We ran r²SCAN+rVV10 on SrLaInS₄ (No. 4) and found that its enthalpy of formation is -1.84 eV/atom. When NaPtRhO4 (Pnma) is calculated with r²SCAN, the enthalpy of formation is -1.07 eV/atom. When CuNbO3 (R3c) is calculated with r²SCAN+U, the enthalpy of formation is -2.22 eV/atom. When Lu₅CdSc₅SiO₁₈ (No. 7) is calculated with r²SCAN0, the enthalpy of formation is -3.59 eV/atom.